DFT results

monoclinic SrLaFeSnO$_6$ (Pc), at 300 K
functional: r2SCAN+U
frequency at which the normalised accumulated lattice thermal conductivity for 100 nm crystallites reaches 50%: 65 cm-1
frequency at which the normalised accumulated lattice thermal conductivity for 100 nm crystallites reaches 90%: 253 cm-1

tetragonal Ba$_2$SnO$_2$Se$_2$ (I4/mmm), at 300 K
functional: r2SCAN meta-GGA
phonon thermal conductivity in the a direction inside one 100 nm grain: 3.7 W/(m·K)
intragranular κ$_{lat}$ along the b axis (grain size 100 nm): 3.7 W/(m·K)
lattice thermal conductivity κ$_L$ of an individual 100 nm crystallite along the c axis: 0.70 W/(m·K)

orthorhombic Ag(O$_2$)F (C222$_1$)
functional: r2SCAN and HSE06
remark: signs depend on the cell's orientation
e$_{14}$: -0.53 C/m2
e$_{25}$: -0.04 C/m2
e$_{36}$: -0.50 C/m2

beta-OsP4 (P-1), at 600 K
functional: r2SCAN meta-GGA
lattice contribution to the thermal conductivity: 12 W/(m·K)
lattice contribution to thermal conductivity in the isotopically pure limit: 12 W/(m·K)
lattice thermal conductivity of a polycrystal with 100 nm grains: 6.4 W/(m·K)
lattice contribution to the thermal diffusivity: 4.8 mm²/s
ρc_v: 2.50 MJ/(m³ K)
heat-capacity-weighted anharmonic phonon linewidth as a percentage of frequency: 0.81

NH4MnAs3S6 (R3)
functional: r2SCAN meta-GGA
specific heat at constant volume at 298 K: 0.560 kJ/(kg K)

sphalerite (zinc(II) sulfide), Zn 2p level, reference: zinc, in space group 194
functional: r2SCAN meta-GGA
core-level binding energy referenced to the VBM: 1020.94 eV
ΔBE: -0.86 eV
initial-state shift: -2.09 eV
final-state screening contribution to the chemical shift: 1.23 eV

tetragonal CaRuO$_4$ (I4$_1$/amd)
functional: r2SCAN meta-GGA
percent change in lattice parameter a per 1% change in volume: 0.40
percent change in lattice parameter c per 1% change in volume: 0.21

CuAu-type In$_{0.5}$Ga$_{0.5}$P, valence-band holes
functional: r2SCAN + spin-orbit coupling
peak relaxation-time-normalized power factor at room temperature: 11 ×10¹⁰ W/(m K² s)
peak relaxation-time-normalized power factor at 600 K: 38 ×10¹⁰ W/(m K² s)
peak relaxation-time-normalized power factor at 900 K: 73 ×10¹⁰ W/(m K² s)

tetragonal europium hydride chloride (EuHCl) (P4/nmm)
functional: r2SCAN meta-GGA
d$_{NN}$(Eu–H): 2.44 Å
d$_{NN}$(Eu–Cl): 3.02 Å

Sr2AuF6 (Cmce), at 300 K
functional: r2SCAN meta-GGA
a-axis lattice thermal conductivity: 2.8 W/(m·K)
κ$_{lat}$ (b axis): 3.3 W/(m·K)
phonon thermal conductivity parallel to c: 3.3 W/(m·K)

orthorhombic La$_3$MoO$_7$ (P2$_1$2$_1$2$_1$), at 300 K
functional: r2SCAN+U
phonon thermal conductivity in the a direction inside one 100 nm grain: 1.2 W/(m·K)
intragranular κ$_{lat}$ along the b axis (grain size 100 nm): 2.0 W/(m·K)
lattice thermal conductivity κ$_L$ of an individual 100 nm crystallite along the c axis: 1.5 W/(m·K)

orthorhombic copper(I) tetrathiophosphate (Cu$_3$PS$_4$) (Pmn2$_1$)
functional: r2SCAN meta-GGA
rms atomic displacement of copper per Cartesian direction at 0 K: 0.051 Å
rms atomic displacement of phosphorus per Cartesian direction at 0 K: 0.045 Å
rms atomic displacement of sulfur per Cartesian direction at 0 K: 0.049 Å

ZnScAlO4 (Imma), at 300 K
functional: r2SCAN meta-GGA
median phonon MFP for thermal transport: 86 nm
median v$_g$ (heat carriers): 4.2 km/s
median lifetime of heat-carrying phonons: 18 ps

monoclinic trilithium tantalate (Li$_3$TaO$_4$) (P2/c)
functional: r2SCAN meta-GGA
remark: without LO-TO splitting
top zone-centre optical mode: 808 cm-1

Cs2WS4 (Pnma)
functional: r2SCAN and r2SCAN+rVV10
optical dielectric constant: 3.79
ionic dielectric constant ε$_{ion}$: 2.48
n: 1.95
Δn: 0.036
reflectivity below the band gap: 0.103
electronic part of the polarisability (α$_{el}$): 26.5 Å³ per formula unit

rhombohedral Mg$_2$FeSbO$_6$ (R3)
functional: r2SCAN+U
d$_{NN}$(Sb–O): 1.96 Å
d$_{NN}$(Fe–O): 1.97 Å
d$_{NN}$(Mg–O): 2.03 Å

monoclinic Ge$_3$AsP$_2$ (C2/m)
functional: r2SCAN + spin-orbit coupling
remark: The undoped crystal's own electrons and holes change the coefficient by 10 μV/K or more up to 10¹⁹ per cm³ at 900 K, and the second set's often at heavier doping and lower temperature too. Those values hang on the gap, and on giving electrons and holes the same relaxation time. r2SCAN usually makes a gap too narrow. HSE06 gives these bands a gap of 1.07 eV
undoped electrical conductivity over relaxation time at 600 K: 0.0058 ×10¹⁸ per Ω m s
undoped electrical conductivity over relaxation time at 900 K: 0.12 ×10¹⁸ per Ω m s

monoclinic FeSbSe (P2$_1$/c), at 600 K
functional: r2SCAN meta-GGA
a-axis lattice thermal conductivity: 7.8 W/(m·K)
κ$_{lat}$ (b axis): 7.3 W/(m·K)
phonon thermal conductivity parallel to c: 7.9 W/(m·K)

AlScCa₂S₅ (No. 36)
functional: r2SCAN meta-GGA
electron Fröhlich coupling constant: 1.95
E$_b$ (electron polaron): 75 meV
electron polaron mass: 0.94 m_e
hole–LO-phonon Fröhlich coupling α$_h$: 2.62
stabilisation energy of the hole polaron: 102 meV
polaron-renormalised hole mass: 2.3 m_e

monoclinic Pb$_2$Cu(BO$_3$)$_2$ (P2$_1$/c)
functional: r2SCAN meta-GGA
lead phonon band centre: 78 cm-1
copper phonon band centre: 216 cm-1
boron phonon band centre: 876 cm-1
oxygen phonon band centre: 460 cm-1

Bi12GeO20 (I23)
functional: r2SCAN meta-GGA
remark: signs depend on the cell's orientation
Pockels coefficient r$_{41}$: -3.13 pm/V

tetragonal beryllia (BeO) (P4$_2$/mnm), at 300 K
functional: r2SCAN meta-GGA
a-axis lattice thermal conductivity: 160 W/(m·K)
κ$_{lat}$ (b axis): 160 W/(m·K)
phonon thermal conductivity parallel to c: 300 W/(m·K)
experiment: BeO (P63mc): thermal conductivity = 209 W/(m K) (311 K); BeO (bromellite, P63mc): thermal conductivity = 370 W/(m K) (in the basal plane)

CaYCuTeS2 (Cmcm), at 300 K
functional: r2SCAN meta-GGA
median group velocity of heat-carrying phonons along the direction of lowest thermal conductivity: 1.9 km/s
median relaxation time τ of the heat carriers in the most thermally resistive direction: 17 ps

rhombohedral YBi(BO$_3$)$_2$ (R-3)
functional: r2SCAN meta-GGA
energy above the hull (EAH): 23 meV per atom
cohesive energy per atom: 6.24 eV atom⁻¹
calculated density: 5.54 g/cm³
heat of formation with spin-orbit effects included: -2.603 eV atom⁻¹